First-principles data

Ba$_{2}$MnO$_{3}$ (space group C2/c, #15), Rb replacing Ba (site 2 of 2), 1-in-8 replacement by HISS (remark: not the ground state) → calculated gap between filled and empty levels 2.569 eV, net spin moment of the cell 19 μB, largest spin moment on one atom 4.178 μB
Sr$_{3}$Sc$_{4}$O$_{9}$ (space group R3, #146), Ca replacing Sc (site 2 of 4), 1-in-8 replacement by r²SCAN → substitution energy 4.30 eV
orthorhombic-II HfO$_{2}$, Gd replacing Hf, with 25% gadolinium by TM → net spin moment of the cell 6 μB, largest spin moment on one atom 6.707 μB
HfZrS$_{2}$Se$_{2}$ (space group C2/m, #12) by optB88-vdW → mean electron mass 0.58 electron masses
In$_{3}$Al$_{2}$N$_{4}$As (space group Cm, #8), Ge replacing Al (next to 1 N), 1-in-6 replacement by r²SCAN → density of states within about 0.4 eV of the Fermi level 0.063 states/eV per atom
V$_{2}$WSi$_{6}$ (space group C222, #21), (001) facet, 6.4 Å slab by r²SCAN+rVV10 (remark: doubtful: it includes the strain energy of another functional's geometry) → surface energy 2.48 J/m²
In$_{4}$AlAs$_{4}$Bi (space group Cm, #8) by PET-MAD-S 1.6+D3(BJ) (machine-learned potential) → volume 28.7 Å³ per atom
Au5Zn2Al2 (space group C2/m), (010) surface, 8.7 Å film by GAM → work function 4.56 eV
BaAu$_{3}$Si (space group R3m, #160), (11-20) facet, 6.8 Å slab by PBEsol (remark: doubtful: the cells may differ in a second way, such as a distortion that only some of them made, so their differences needn't come from the stated change) → surface energy 0.93 J/m²
V3AsN (space group Cmcm) by PET-OMAD-S (machine-learned potential) → energy of formation -0.89 eV per atom
Pd$_{5}$SnTe$_{2}$ (space group I4/mmm, #139), sheet, 1 monolayer by HSE06+D3(BJ) → calculated band gap 0.00 eV
roquesite (CuInS$_{2}$), Ge replacing Cu, 1-in-8 replacement by r²SCAN → substitution energy 2.74 eV
NbPd4 (space group I4/m), (100) surface, 6.2 Å film by r²SCAN → density of states within about 0.2 eV of the Fermi level 0.855 states/eV per atom
CoCu$_{5}$Al (space group R3m, #160), (11-20) facet, 3.8 Å slab by PBEsol → net moment 0.25 μB per atom
Hg$_{2}$Zn$_{5}$Cd$_{3}$S$_{2}$Te$_{8}$ (space group P1, #1) by Stillinger-Weber (force field) → bulk modulus 57 GPa
B19 TiPd (space group Pmma, #51), Co replacing Pd, with 25% cobalt by r²SCAN → density of states within about 0.4 eV of the Fermi level 1.051 states/eV per atom
MoW$_{2}$Pt$_{12}$ (space group I4/m, #87) by PET-MAD-S 1.6 (machine-learned potential) → volume 15.2 Å³ per atom
CdHg2Zn2Se5 (space group R3m) by Stillinger-Weber (force field) → shear modulus (Hill average) 24.32 GPa, Young's modulus (Hill average) 64.02 GPa, elastic constant C11 100.8 GPa, elastic constant C12 44.01 GPa, elastic constant C13 36.72 GPa, elastic constant C33 88.11 GPa
IrCo$_{2}$Ni (space group P-6m2, #187) by r²SCAN → volume 11.9 Å³ per atom
NbMoCo$_{4}$ (space group P-3m1, #164), (10-10) facet, 8.1 Å slab by PBEsol → density of states within about 0.2 eV of the Fermi level 1.363 states/eV per atom, spin polarisation near the Fermi level -5.13 %
MgLa$_{2}$Cu$_{4}$Si$_{3}$ (space group P-4m2, #115), Hg replacing Mg, 1-in-4 replacement by BEEF-vdW (remark: doubtful: it includes the strain energy of another functional's geometry) → substitution energy 0.77 eV
Mg$_{2}$RuH$_{6}$ (space group Fm-3m, #225), (111) facet, 11.4 Å slab by vdW-DF-C09 → ionization potential 5.33 eV
Ca$_{3}$Ni$_{3}$Ga$_{8}$ (space group P-1, #2) by PBEsol → density of states within about 0.4 eV of the Fermi level 0.365 states/eV per atom
CaCuAs (space group P-6m2, #187), (11-20) facet, 10.2 Å slab by PBEsol → density of states within about 0.2 eV of the Fermi level 0.230 states/eV per atom